Compound	Symmetry	Functional	Partial DOS of Ta 5d states at E_F per eV and Ta atom	Partial DOS of Ni 3d states at E_F per eV and Ni atom	Partial DOS of Pt 5d states at E_F per eV and Pt atom	Partial DOS of Cu 3d states at E_F per eV and Cu atom
TaNiPtCu	I-4m2, #119	r²SCAN	0.92	0.48	0.18	0.058